Task: estimate the PET-MAD-S 1.6+D3(BJ) (machine-learned potential) result for tausonite (strontium titanium oxide).
Answer: bulk modulus 180 GPa
Experiment gives SrTiO3 (Pm-3m) a bulk modulus of 174 GPa (cubic perovskite, adiabatic).